Relaxed structures from a DFT study of interstitial H near the interface of pseudomorphic In0.5Ga0.5As on InP(001)

They can include metastable forms and reference structures, such as a clean host or a free molecule. Learned potentials proposed many of the starting structures, and made any amorphous part.

A periodic cell (As56Ga24HIn72P40, net moment 1 μB), relaxed in HSE06:
193
Lattice="11.8138 0 0 0 11.8138 0 0 0 35.5036" pbc="T T T"
As 4.373 1.565 0.754
As 10.28 1.564 0.754
As 1.528 4.341 0.753
As 7.434 4.341 0.754
As 4.373 7.47 0.755
As 10.28 7.472 0.753
As 1.527 10.248 0.754
As 7.435 10.248 0.754
In 5.904 -0.001 2.195
In 11.811 -0.001 2.196
Ga 2.951 2.953 2.228
Ga 8.857 2.953 2.228
In 5.904 5.905 2.196
In 11.811 5.906 2.195
Ga 2.951 8.859 2.228
Ga 8.858 8.86 2.228
As 1.595 1.459 3.677
As 7.502 1.459 3.677
As 4.307 4.445 3.678
As 10.214 4.445 3.677
As 1.595 7.366 3.677
As 7.502 7.366 3.677
As 4.307 10.352 3.677
As 10.214 10.352 3.678
In 5.904 2.952 5.131
In 11.811 2.952 5.13
In 5.905 8.859 5.13
In 11.811 8.859 5.131
Ga 2.951 -0.001 5.156
Ga 2.951 5.905 5.156
Ga 8.858 5.905 5.156
Ga 8.858 11.812 5.156
As 4.32 1.476 6.611
As 10.227 1.475 6.61
As 1.582 4.427 6.61
As 7.489 4.428 6.611
As 4.321 7.382 6.61
As 10.227 7.383 6.611
As 1.582 10.335 6.61
As 7.49 10.334 6.61
Ga 2.951 2.952 8.071
Ga 8.858 2.951 8.07
In 5.904 5.905 8.087
In 11.811 5.904 8.086
Ga 2.951 8.858 8.069
Ga 8.858 8.858 8.071
In 5.905 11.812 8.085
In 11.812 11.812 8.087
As 1.59 1.482 9.545
As 7.496 1.481 9.544
As 4.313 4.421 9.546
As 10.22 4.42 9.544
As 1.59 7.388 9.544
As 7.497 7.388 9.545
As 4.314 10.327 9.543
As 10.22 10.327 9.546
In 5.905 2.951 11.021
In 11.81 2.95 11.021
Ga 2.95 5.905 11.004
Ga 8.858 5.903 11.003
In -0.001 8.857 11.021
In 5.904 8.857 11.021
Ga 2.954 11.811 11.001
Ga 8.857 11.811 11.004
As 4.321 1.458 12.479
As 10.226 1.459 12.48
As 1.581 4.443 12.479
As 7.489 4.442 12.48
As 4.32 7.365 12.48
As 10.228 7.363 12.477
As 1.587 10.348 12.476
As 7.488 10.349 12.479
Ga 2.95 2.95 13.915
Ga 8.856 2.951 13.921
Ga 2.954 8.859 13.919
Ga 8.858 8.854 13.913
In 5.907 -0.001 13.979
In 5.902 5.901 13.978
In 11.809 5.902 13.98
In 0.002 11.809 13.97
As 1.591 1.507 15.409
As 7.502 1.505 15.419
As 4.308 4.388 15.413
As 10.212 4.395 15.419
As 1.597 7.411 15.412
As 7.502 7.409 15.41
As 4.309 10.305 15.416
As 10.217 10.3 15.401
Ga 2.954 0.009 16.84
Ga 2.95 5.896 16.837
Ga 8.852 5.902 16.85
Ga 8.866 11.807 16.841
In 5.9 2.941 16.929
In 11.81 2.947 16.92
In 5.921 8.87 16.912
In 11.803 8.853 16.906
As 10.27 1.376 18.346
As 1.534 4.526 18.339
As 7.439 4.521 18.347
As 4.383 7.272 18.316
As 10.27 7.28 18.339
As 1.52 10.446 18.32
As 7.451 10.441 18.342
As 4.362 1.364 18.356
In 2.876 8.787 19.812
In 8.843 2.938 19.906
In 2.959 2.963 19.892
In 11.781 5.875 19.948
In 8.87 8.871 19.889
In 11.811 0 19.955
In 5.904 5.907 19.955
In 5.873 11.758 19.994
P 1.454 1.53 21.393
P 7.367 1.492 21.412
P 4.434 4.412 21.406
P 10.32 4.393 21.41
P 1.428 7.368 21.386
P 7.4 7.401 21.39
P 10.343 10.318 21.406
P 4.11 10.01 21.711
H 3.265 9.185 22.555
In 8.868 0.015 22.862
In 2.879 0.095 22.937
In 5.917 2.967 22.9
In 11.802 2.967 22.911
In 2.949 5.913 22.861
In 8.866 5.905 22.87
In 0.001 8.862 22.898
In 5.99 8.8 22.968
P 4.434 1.5 24.374
P 10.331 1.474 24.368
P 1.48 4.444 24.36
P 7.388 4.444 24.366
P 4.433 7.346 24.387
P 10.332 7.381 24.36
P 1.445 10.357 24.389
P 7.412 10.36 24.372
In 5.9 -0.001 25.839
In 2.945 2.967 25.849
In 8.856 2.955 25.837
In 11.81 5.91 25.838
In 2.952 8.863 25.828
In 8.866 8.857 25.847
In 11.784 -0.001 25.865
In 5.9 5.884 25.863
P 1.468 1.479 27.313
P 7.377 1.477 27.309
P 4.424 4.421 27.334
P 10.335 4.432 27.309
P 1.474 7.387 27.307
P 7.379 7.381 27.312
P 4.426 10.337 27.308
P 10.322 10.334 27.334
In 2.949 0.001 28.784
In 8.846 0.003 28.797
In 5.905 2.944 28.796
In 11.809 2.957 28.787
In 2.946 5.912 28.791
In 8.858 5.907 28.787
In 0 8.858 28.79
In 5.904 8.86 28.783
P 4.419 1.478 30.262
P 10.327 1.486 30.258
P 1.476 4.425 30.259
P 7.387 4.422 30.258
P 4.422 7.394 30.258
P 10.329 7.389 30.259
P 1.48 10.331 30.257
P 7.378 10.328 30.262
In 11.81 0.001 31.711
In 2.949 2.954 31.749
In 5.904 5.907 31.711
In 11.809 5.907 31.716
In 8.857 8.86 31.749
In 5.9 11.811 31.719
In 8.857 2.955 31.752
In 2.951 8.862 31.751
P 1.467 1.455 33.203
P 7.374 1.455 33.204
P 4.433 4.452 33.202
P 10.339 4.451 33.206
P 1.468 7.363 33.204
P 7.374 7.361 33.203
P 4.431 10.357 33.209
P 10.339 10.358 33.202
In 2.948 0.001 34.705
In 8.857 0 34.703
In 5.903 2.954 34.655
In 11.811 2.953 34.656
In 2.951 5.907 34.703
In 8.856 5.907 34.704
In 5.904 8.858 34.657
In 11.81 8.861 34.654

A periodic cell (As56Ga24HIn72P40, net moment 1 μB), relaxed in HSE06:
193
Lattice="11.8138 0 0 0 11.8138 0 0 0 35.5036" pbc="T T T"
As 4.384 1.556 0.756
As 10.29 1.559 0.759
As 1.538 4.334 0.755
As 7.446 4.333 0.762
As 4.384 7.464 0.757
As 10.292 7.464 0.756
As 1.542 10.236 0.768
As 7.446 10.241 0.755
Ga 2.96 2.946 2.228
Ga 8.868 2.947 2.233
In 0.007 5.899 2.198
In 5.913 5.9 2.199
Ga 2.964 8.85 2.236
Ga 8.868 8.854 2.228
In 0.006 11.807 2.199
In 5.914 11.806 2.198
As 1.602 1.457 3.679
As 7.508 1.456 3.679
As 4.312 4.442 3.678
As 10.221 4.443 3.68
As 1.602 7.361 3.68
As 7.509 7.364 3.678
As 4.315 10.349 3.681
As 10.22 10.349 3.679
In 0.003 2.95 5.13
In 5.91 2.95 5.13
In 0.003 8.857 5.13
In 5.911 8.856 5.131
Ga 2.956 5.903 5.157
Ga 8.863 5.905 5.156
Ga 2.956 11.811 5.156
Ga 8.863 11.811 5.157
As 4.322 1.478 6.61
As 10.229 1.478 6.61
As 1.584 4.429 6.609
As 7.491 4.43 6.609
As 4.322 7.385 6.61
As 10.229 7.385 6.61
As 1.584 10.336 6.609
As 7.491 10.337 6.609
In 5.905 0.001 8.084
In 11.812 0.001 8.084
Ga 2.952 2.956 8.067
Ga 8.859 2.955 8.068
In 5.905 5.907 8.084
In 11.813 5.908 8.084
Ga 2.952 8.862 8.068
Ga 8.858 8.862 8.067
As 1.587 1.49 9.539
As 7.494 1.488 9.541
As 4.31 4.427 9.541
As 10.218 4.428 9.541
As 1.587 7.395 9.541
As 7.494 7.396 9.54
As 4.31 10.335 9.542
As 10.215 10.335 9.54
Ga 2.947 0.009 10.996
Ga 8.854 0.005 10.999
In 5.9 2.958 11.014
In 11.809 2.959 11.016
Ga 2.948 5.912 10.999
Ga 8.855 5.914 10.997
In 5.902 8.865 11.016
In 11.805 8.865 11.013
As 4.312 1.471 12.474
As 10.222 1.469 12.472
As 1.577 4.454 12.475
As 7.482 4.454 12.468
As 4.314 7.377 12.473
As 10.22 7.377 12.474
As 1.571 10.366 12.465
As 7.483 10.36 12.475
Ga 2.945 2.964 13.914
Ga 8.85 2.964 13.904
Ga 2.938 8.876 13.898
Ga 8.851 8.868 13.913
In 5.896 0.009 13.969
In 11.804 0.009 13.971
In 5.899 5.914 13.968
In 11.805 5.917 13.97
As 1.585 1.519 15.407
As 7.492 1.523 15.398
As 4.3 4.412 15.407
As 10.202 4.41 15.399
As 1.585 7.438 15.395
As 7.492 7.423 15.407
As 4.287 10.319 15.396
As 10.205 10.318 15.407
Ga 2.941 0.012 16.84
Ga 8.844 0.017 16.829
Ga 2.944 5.938 16.823
Ga 8.85 5.914 16.838
In 5.899 2.964 16.907
In 11.797 2.968 16.902
In 5.876 8.866 16.891
In 11.801 8.873 16.909
As 4.355 1.395 18.328
As 10.253 1.399 18.323
As 7.433 4.54 18.335
As 1.516 4.571 18.298
As 4.354 7.299 18.338
As 10.26 7.298 18.327
As 1.528 10.444 18.335
As 7.402 10.454 18.297
In 2.946 3.017 19.836
In 8.798 8.869 19.837
In 5.89 0.009 19.934
In 11.794 0.019 19.923
In 8.847 2.968 19.892
In 5.896 5.918 19.946
In 11.805 5.925 19.936
In 2.941 8.874 19.895
P 1.446 1.585 21.31
P 10.263 10.335 21.314
P 7.358 1.509 21.384
P 4.423 4.417 21.39
P 10.331 4.43 21.384
P 1.468 7.413 21.402
P 7.366 7.42 21.39
P 4.428 10.322 21.401
In 2.961 0.125 22.735
In 8.84 0.009 22.841
In 11.698 8.852 22.783
In 5.897 2.96 22.89
In 11.801 2.974 22.879
In 2.951 5.905 22.871
In 8.852 5.92 22.852
In 5.904 8.864 22.908
P 1.141 10.692 23.996
P 4.425 1.46 24.348
P 10.28 1.52 24.323
P 7.399 4.428 24.336
P 1.484 4.427 24.351
P 4.491 7.309 24.354
P 10.341 7.375 24.352
P 7.398 10.341 24.351
H 2.026 9.824 24.826
In 11.72 0.095 25.844
In 2.961 2.946 25.83
In 8.844 2.969 25.829
In 0.016 5.897 25.834
In 5.949 5.866 25.842
In 8.867 8.854 25.831
In 5.914 11.796 25.832
In 3.141 8.666 26.024
P 1.491 1.458 27.304
P 7.394 1.462 27.303
P 4.448 4.406 27.312
P 10.352 4.417 27.304
P 7.407 7.367 27.313
P 10.358 10.322 27.303
P 1.486 7.298 27.383
P 4.514 10.324 27.38
In 0.017 2.94 28.784
In 5.921 2.929 28.788
In 2.974 5.838 28.838
In 8.885 5.893 28.789
In 0.025 8.845 28.792
In 5.975 8.841 28.836
In 2.969 11.789 28.792
In 8.874 11.797 28.784
P 4.437 1.465 30.263
P 10.346 1.47 30.252
P 1.491 4.372 30.297
P 7.404 4.408 30.253
P 4.448 7.368 30.264
P 10.351 7.379 30.263
P 1.497 10.315 30.265
P 7.439 10.321 30.296
In 8.874 2.94 31.747
In 0.014 5.891 31.719
In 5.927 5.888 31.721
In 0.011 11.802 31.715
In 5.923 11.8 31.718
In 2.972 2.916 31.777
In 2.974 8.84 31.752
In 8.898 8.843 31.777
P 1.48 1.429 33.222
P 7.392 1.446 33.207
P 4.452 4.436 33.212
P 10.352 4.438 33.207
P 1.486 7.349 33.207
P 7.394 7.347 33.212
P 4.449 10.344 33.207
P 10.369 10.35 33.222
In 0.009 2.942 34.659
In 5.922 2.941 34.662
In 2.967 5.894 34.706
In 8.872 5.892 34.711
In 0.022 8.847 34.666
In 5.92 8.847 34.658
In 2.966 11.792 34.715
In 8.872 11.805 34.708

A periodic cell (As56Ga24HIn72P40, charge -1), relaxed in HSE06:
193
Lattice="11.8138 0 0 0 11.8138 0 0 0 35.5036" pbc="T T T"
As 4.374 1.566 0.748
As 10.283 1.569 0.748
As 1.529 4.343 0.748
As 7.439 4.344 0.747
As 4.378 7.476 0.748
As 10.282 7.473 0.748
As 7.436 10.248 0.748
As 1.533 10.253 0.748
In 5.904 -0.001 2.187
In 11.812 0.001 2.186
Ga 2.951 2.955 2.22
Ga 8.859 2.955 2.22
In 5.906 5.907 2.186
In 11.811 5.907 2.187
Ga 2.954 8.864 2.22
Ga 8.859 8.861 2.22
As 1.595 1.461 3.674
As 7.502 1.461 3.672
As 4.307 4.448 3.674
As 10.214 4.448 3.675
As 1.596 7.369 3.672
As 7.502 7.367 3.674
As 4.308 10.355 3.677
As 10.214 10.354 3.674
In 5.904 2.953 5.126
In 11.81 2.953 5.128
In 5.904 8.859 5.128
In 11.811 8.86 5.126
Ga 2.95 0.001 5.154
Ga 8.857 0 5.152
Ga 2.95 5.907 5.152
Ga 8.857 5.907 5.154
As 4.319 1.478 6.61
As 10.225 1.477 6.61
As 1.581 4.429 6.609
As 7.487 4.429 6.61
As 4.319 7.384 6.61
As 10.226 7.385 6.61
As 1.58 10.336 6.61
As 7.488 10.336 6.61
Ga 2.948 2.953 8.072
Ga 8.855 2.952 8.072
In 5.902 5.905 8.089
In 11.809 5.905 8.088
Ga 2.948 8.859 8.072
Ga 8.855 8.859 8.072
In 5.902 11.813 8.088
In 11.808 11.812 8.089
As 1.586 1.483 9.547
As 7.493 1.483 9.547
As 4.309 4.421 9.547
As 10.216 4.422 9.546
As 1.586 7.39 9.547
As 7.493 7.39 9.547
As 4.309 10.328 9.546
As 10.216 10.328 9.547
In 5.9 2.951 11.028
In 11.807 2.951 11.028
Ga 2.946 5.904 11.01
Ga 8.854 5.905 11.01
In 5.899 8.859 11.028
In 11.806 8.857 11.028
Ga 2.947 11.811 11.01
Ga 8.853 11.811 11.01
As 4.316 1.458 12.484
As 10.222 1.459 12.484
As 1.577 4.444 12.484
As 7.484 4.444 12.484
As 4.314 7.365 12.483
As 10.222 7.365 12.485
As 1.577 10.35 12.483
As 7.483 10.351 12.484
Ga 2.944 2.949 13.928
Ga 8.852 2.95 13.929
Ga 2.943 8.855 13.928
Ga 8.85 8.856 13.928
In 5.9 5.905 13.988
In 11.806 5.904 13.991
In 5.901 11.812 13.992
In 11.806 11.811 13.987
As 1.587 1.505 15.421
As 7.497 1.508 15.425
As 4.301 4.396 15.416
As 10.207 4.395 15.42
As 1.587 7.412 15.424
As 7.496 7.411 15.423
As 4.3 10.3 15.415
As 10.207 10.303 15.416
In 11.802 2.95 16.933
In 5.897 2.957 16.932
Ga 2.945 5.898 16.861
Ga 8.852 5.9 16.864
In 5.892 8.856 16.93
In 11.796 8.857 16.931
Ga 2.944 11.805 16.856
Ga 8.855 11.809 16.861
As 4.356 1.377 18.334
As 1.531 4.519 18.349
As 4.362 7.272 18.345
As 1.523 10.431 18.341
As 7.441 10.425 18.338
As 10.268 1.374 18.353
As 7.435 4.529 18.355
As 10.259 7.284 18.351
In 2.932 2.926 19.913
In 8.85 2.948 19.915
In 2.936 8.847 19.894
In 8.823 8.837 19.922
In 5.899 11.809 19.94
In 0.008 0.008 19.973
In 5.916 5.926 19.981
In 11.803 5.902 19.959
P 1.49 1.472 21.431
P 7.366 1.487 21.402
P 4.433 4.387 21.374
P 10.331 4.405 21.405
P 1.462 7.396 21.407
P 7.332 7.444 21.449
P 4.421 10.309 21.35
P 10.324 10.309 21.375
In 2.938 5.854 22.849
In 11.812 2.939 22.894
In 5.897 2.955 22.901
In 8.835 5.917 22.854
In 11.767 8.846 22.889
In 2.995 11.738 22.931
In 8.865 11.805 22.862
In 5.797 8.932 23.002
P 4.441 7.246 24.332
P 1.367 10.367 24.329
P 4.415 1.498 24.358
P 10.315 1.479 24.351
P 1.457 4.427 24.358
P 7.4 4.42 24.35
P 10.324 7.351 24.358
H 4.366 10.227 24.396
P 7.429 10.339 24.362
In 3.192 9.093 25.584
In 11.768 0.007 25.841
In 2.945 2.963 25.831
In 8.86 2.953 25.839
In 5.915 5.855 25.841
In 8.875 8.851 25.832
In 5.848 11.752 25.786
In 0.05 5.957 25.856
P 1.586 7.495 27.191
P 1.469 1.471 27.304
P 7.363 1.459 27.275
P 4.422 4.419 27.327
P 10.355 4.448 27.291
P 7.376 7.376 27.302
P 10.331 10.328 27.327
P 4.456 10.364 27.407
In 2.925 5.962 28.72
In 0.055 8.832 28.721
In 2.941 0.014 28.81
In 8.843 0.01 28.764
In 5.916 2.936 28.765
In 0.002 2.963 28.767
In 8.87 5.91 28.767
In 5.92 8.848 28.808
P 10.33 1.488 30.242
P 1.491 4.445 30.229
P 7.392 4.422 30.243
P 10.353 7.401 30.229
P 4.428 1.498 30.269
P 4.419 7.378 30.257
P 1.468 10.325 30.258
P 7.402 10.333 30.267
In 5.906 -0.001 31.703
In 11.806 0.002 31.696
In 2.953 2.979 31.73
In 8.863 2.956 31.73
In 0.002 5.909 31.685
In 5.908 5.901 31.696
In 2.955 8.862 31.732
In 8.884 8.861 31.73
P 1.471 1.465 33.187
P 7.38 1.459 33.198
P 4.439 4.457 33.207
P 10.346 4.456 33.192
P 1.47 7.362 33.195
P 7.386 7.364 33.187
P 4.435 10.358 33.201
P 10.347 10.362 33.207
In 0 2.956 34.639
In 5.907 2.953 34.645
In 0.005 8.86 34.645
In 5.912 8.858 34.637
In 2.95 0.007 34.684
In 8.858 0.002 34.693
In 2.952 5.913 34.693
In 8.861 5.909 34.686

A periodic cell (As112Ga48HIn144P80, charge +1), relaxed in HSE06:
385
Lattice="11.8138 11.8138 0 -11.8138 11.8138 0 0 0 35.5036" pbc="T T T"
As -1.534 1.567 0.753
As 1.535 4.335 0.752
As -7.44 7.473 0.751
As -1.535 7.473 0.751
As 4.373 7.473 0.751
As -4.371 10.242 0.751
As 1.536 10.244 0.752
As 7.444 10.245 0.752
As -7.44 13.378 0.752
As -1.533 13.38 0.751
As 4.374 13.381 0.751
As -4.369 16.149 0.753
As 1.538 16.152 0.751
As 7.443 16.151 0.753
As -1.532 19.287 0.752
As 1.538 22.055 0.757
Ga -2.953 2.952 2.237
In -5.906 5.906 2.188
In 0.001 5.905 2.186
Ga -8.857 8.857 2.239
Ga -2.952 8.859 2.236
Ga 2.955 8.859 2.236
In -11.813 11.812 2.187
In -5.905 11.811 2.187
In 0.001 11.813 2.187
In 5.908 11.813 2.186
Ga -8.859 14.764 2.236
Ga -2.951 14.765 2.237
Ga 2.955 14.766 2.236
In -5.905 17.719 2.186
In 0.002 17.719 2.187
Ga -2.951 20.672 2.236
As -1.597 4.453 3.677
As 4.31 4.453 3.676
As -4.309 7.36 3.677
As 1.598 7.36 3.675
As -7.502 10.359 3.678
As -1.597 10.36 3.676
As 4.31 10.36 3.676
As 10.217 10.36 3.677
As -10.216 13.266 3.677
As -4.309 13.266 3.676
As 1.598 13.267 3.676
As 7.504 13.267 3.677
As -1.596 16.266 3.676
As 4.31 16.266 3.677
As -4.309 19.173 3.676
As 1.598 19.172 3.678
In 0.001 2.953 5.122
In -5.905 8.86 5.124
In 0 8.86 5.122
In 5.907 8.86 5.122
In -5.906 14.767 5.122
In 0.001 14.767 5.123
In 5.907 14.767 5.123
In 0.001 20.673 5.123
Ga -2.953 5.907 5.165
Ga 2.954 5.907 5.163
Ga -8.86 11.813 5.165
Ga -2.953 11.813 5.165
Ga 2.954 11.814 5.164
Ga 8.86 11.814 5.164
Ga -2.953 17.72 5.164
Ga 2.954 17.72 5.166
As -4.323 4.423 6.611
As 1.584 4.424 6.61
As -1.585 7.393 6.611
As 4.322 7.393 6.61
As -10.23 10.33 6.611
As -4.322 10.33 6.611
As 1.583 10.33 6.61
As 7.49 10.33 6.61
As -7.491 13.299 6.61
As -1.585 13.299 6.611
As 4.322 13.299 6.611
As 10.229 13.299 6.61
As -4.323 16.237 6.61
As 1.584 16.236 6.612
As -1.585 19.206 6.61
As 4.323 19.205 6.611
In -0.001 0.001 8.077
Ga -2.954 2.955 8.078
Ga 2.953 2.955 8.077
In -5.907 5.908 8.079
In 0 5.908 8.078
In 5.906 5.908 8.077
Ga -8.861 8.861 8.079
Ga -2.954 8.862 8.079
Ga 2.953 8.862 8.078
Ga 8.859 8.862 8.077
In -5.907 11.815 8.078
In -0.001 11.815 8.078
In 5.906 11.815 8.078
Ga -2.954 14.768 8.079
Ga 2.953 14.768 8.079
In -0.001 17.721 8.078
As -1.593 4.433 9.545
As 4.313 4.433 9.545
As -4.316 7.386 9.546
As 1.59 7.386 9.546
As -7.5 10.34 9.545
As -1.593 10.34 9.547
As 4.313 10.34 9.546
As 10.22 10.34 9.544
As -10.224 13.294 9.544
As -4.317 13.293 9.546
As 1.59 13.292 9.546
As 7.497 13.292 9.545
As -1.594 16.246 9.546
As 4.314 16.246 9.546
As -4.318 19.2 9.545
As 1.59 19.199 9.546
In -0.002 2.956 11.011
Ga -2.955 5.909 11.011
Ga 2.951 5.91 11.012
In -5.908 8.863 11.012
In -0.002 8.863 11.012
In 5.905 8.863 11.012
Ga -8.863 11.818 11.009
Ga -2.955 11.816 11.012
Ga 2.952 11.817 11.012
Ga 8.858 11.816 11.011
In -5.91 14.77 11.011
In -0.002 14.77 11.012
In 5.905 14.769 11.012
Ga -2.956 17.724 11.011
Ga 2.952 17.723 11.012
In -0.003 20.676 11.01
As -4.324 4.44 12.48
As 1.582 4.441 12.481
As -1.587 7.379 12.481
As 4.319 7.38 12.481
As -10.234 10.35 12.476
As -4.325 10.348 12.481
As 1.582 10.348 12.481
As 7.488 10.348 12.48
As -7.495 13.287 12.479
As -1.587 13.287 12.482
As 4.32 13.286 12.482
As 10.227 13.286 12.48
As -4.327 16.256 12.479
As 1.581 16.255 12.481
As -1.588 19.194 12.48
As 4.32 19.193 12.48
Ga -2.955 2.956 13.925
Ga 2.95 2.957 13.927
Ga -8.866 8.867 13.92
Ga -2.957 8.863 13.926
Ga 2.95 8.864 13.926
Ga 8.857 8.865 13.926
Ga -2.958 14.773 13.925
Ga 2.952 14.772 13.926
In -0.003 0.003 13.966
In -5.908 5.91 13.966
In -0.003 5.909 13.968
In 5.903 5.91 13.968
In -5.911 11.818 13.966
In -0.003 11.818 13.968
In 5.905 11.818 13.968
In -0.003 17.726 13.966
As -1.6 4.409 15.416
As 4.306 4.412 15.416
As -4.312 7.409 15.416
As 1.594 7.411 15.415
As -7.512 10.319 15.411
As -1.602 10.319 15.415
As 4.306 10.319 15.416
As 10.214 10.318 15.415
As -10.22 13.317 15.415
As -4.317 13.321 15.412
As 1.594 13.319 15.415
As 7.503 13.317 15.415
As -1.604 16.229 15.413
As 4.308 16.226 15.415
As -4.314 19.225 15.415
As 1.593 19.23 15.41
Ga -2.962 11.82 16.849
Ga 2.952 17.735 16.846
In -0.004 2.954 16.904
Ga -2.957 5.908 16.855
Ga 2.948 5.911 16.855
In -5.919 8.861 16.896
In -0.006 8.863 16.903
In 5.904 8.865 16.904
Ga -8.866 11.817 16.855
Ga 2.953 11.821 16.853
Ga 8.86 11.819 16.855
In -5.913 14.772 16.906
In -0.006 14.775 16.899
In 5.907 14.772 16.903
Ga -2.959 17.727 16.856
In -0.003 20.68 16.905
As -4.374 4.525 18.344
As 1.533 4.522 18.34
As -1.539 7.295 18.341
As 4.368 7.296 18.341
As -10.28 10.43 18.342
As -4.39 10.438 18.327
As 1.53 10.434 18.338
As 7.442 10.431 18.34
As -7.448 13.203 18.341
As -1.548 13.211 18.332
As 4.37 13.206 18.341
As 10.278 13.201 18.345
As -4.379 16.343 18.342
As 1.524 16.359 18.323
As -1.541 19.113 18.341
As 4.369 19.109 18.342
In 0 0 19.943
In -2.955 2.956 19.895
In 2.947 2.953 19.897
In -5.908 5.911 19.944
In -0.007 5.901 19.936
In 5.9 5.912 19.943
In -8.862 8.863 19.898
In -2.983 8.862 19.87
In 2.949 8.867 19.886
In 8.858 8.866 19.897
In -5.917 11.815 19.941
In -0.011 11.826 19.922
In 5.914 11.822 19.935
In -2.961 14.775 19.895
In 2.955 14.805 19.864
In -0.003 17.733 19.941
P 1.471 1.495 21.4
P -1.472 4.409 21.402
P -4.437 7.408 21.4
P 1.474 7.401 21.394
P 7.369 7.412 21.4
P -7.38 10.317 21.4
P -1.51 10.334 21.362
P 4.436 10.319 21.394
P -4.447 13.318 21.392
P 7.378 13.314 21.401
P 1.449 13.364 21.351
P -7.383 16.227 21.4
P -1.48 16.236 21.391
P 4.435 16.227 21.399
P 1.47 19.221 21.4
P -1.469 22.129 21.4
In -0.087 8.816 22.808
In 8.87 11.82 22.849
In 2.992 11.917 22.755
In -0.007 2.941 22.887
In -2.962 5.901 22.852
In 2.926 5.879 22.853
In -5.912 8.86 22.892
In 5.927 8.89 22.891
In -8.862 11.81 22.857
In -2.976 11.819 22.851
In -5.918 14.762 22.89
In -0.007 14.794 22.887
In 5.913 14.777 22.889
In -2.952 17.734 22.852
In 2.954 17.727 22.854
In 0.002 20.676 22.894
P 1.264 10.573 24.121
P 4.474 7.326 24.326
P -1.511 13.314 24.332
P -4.412 16.237 24.333
P 1.482 16.256 24.35
P -4.425 4.438 24.355
P 1.483 4.413 24.355
P -1.487 7.371 24.357
P -10.331 10.342 24.352
P -4.428 10.344 24.35
P 7.41 10.342 24.354
P -7.388 13.278 24.352
P 4.427 13.29 24.352
P 10.332 13.281 24.356
P -1.478 19.189 24.352
P 4.424 19.191 24.352
H 2.13 9.779 24.916
In -5.91 5.91 25.825
In -0.008 5.874 25.804
In -8.86 8.86 25.827
In -2.964 8.861 25.825
In -11.81 11.809 25.826
In -5.908 11.81 25.83
In 5.931 11.817 25.801
In -8.853 14.75 25.835
In -2.961 14.775 25.835
In 2.953 14.779 25.823
In 8.859 14.764 25.825
In -5.856 17.669 25.839
In 0.002 17.722 25.83
In -2.939 20.667 25.834
In -0.08 11.897 25.874
In 3.306 8.49 26.198
P -1.476 4.426 27.304
P -4.432 7.382 27.3
P -7.382 10.334 27.301
P -1.479 10.33 27.305
P -10.337 13.283 27.305
P -4.429 13.285 27.302
P 1.483 13.296 27.307
P 7.38 13.287 27.302
P -7.377 16.233 27.308
P -1.471 16.242 27.302
P 4.432 16.245 27.3
P -4.422 19.191 27.308
P 1.477 19.197 27.301
P -1.47 22.148 27.304
P 1.443 7.318 27.364
P 4.486 10.361 27.357
In -0.002 2.941 28.775
In 2.963 5.841 28.842
In -2.957 5.905 28.776
In 5.967 8.849 28.837
In -5.908 8.858 28.777
In -0.006 8.881 28.809
In -8.858 11.806 28.781
In -2.959 11.812 28.789
In 2.932 11.817 28.808
In 8.868 11.813 28.775
In -5.9 14.754 28.788
In 0.001 14.773 28.788
In 5.906 14.769 28.774
In -2.942 17.713 28.788
In 2.954 17.722 28.777
In 0.006 20.671 28.78
P -7.387 7.388 30.249
P 4.429 13.296 30.249
P 7.39 16.233 30.247
P -1.481 1.48 30.252
P 1.47 4.389 30.281
P -1.482 7.385 30.25
P 4.432 7.381 30.258
P -4.425 10.323 30.252
P 1.485 10.325 30.273
P 7.418 10.34 30.279
P -7.386 13.289 30.254
P -1.479 13.294 30.25
P -4.42 16.231 30.252
P 1.488 16.237 30.252
P -1.475 19.202 30.253
P 1.485 22.139 30.252
In -2.953 2.951 31.744
In -5.906 5.904 31.706
In -0.003 5.905 31.718
In -8.857 8.856 31.746
In -2.954 8.856 31.748
In -11.81 11.808 31.708
In -5.904 11.807 31.712
In -0.005 11.818 31.722
In 5.907 11.816 31.717
In -2.95 14.763 31.75
In 2.956 14.767 31.747
In -5.896 17.709 31.719
In 0.005 17.718 31.712
In 2.963 8.85 31.761
In -8.852 14.744 31.765
In -2.933 20.665 31.764
P -1.473 4.447 33.202
P 4.439 4.445 33.204
P -4.435 7.357 33.199
P 1.473 7.356 33.204
P -7.375 10.353 33.2
P -1.471 10.353 33.202
P 4.441 10.356 33.204
P 10.353 10.358 33.208
P -10.344 13.256 33.209
P -4.433 13.265 33.2
P 1.475 13.269 33.202
P 7.381 13.27 33.202
P -1.467 16.262 33.2
P 4.44 16.263 33.198
P -4.431 19.172 33.204
P 1.475 19.173 33.2
In 0.001 2.95 34.656
In -2.954 5.904 34.703
In 2.957 5.9 34.705
In -5.904 8.856 34.654
In 0.002 8.858 34.657
In 5.912 8.857 34.658
In -8.856 11.804 34.707
In -2.953 11.811 34.703
In 2.955 11.812 34.704
In 8.863 11.812 34.703
In -5.902 14.761 34.657
In 0.003 14.766 34.656
In 5.909 14.767 34.655
In -2.948 17.715 34.704
In 2.957 17.718 34.701
In 0.008 20.67 34.659
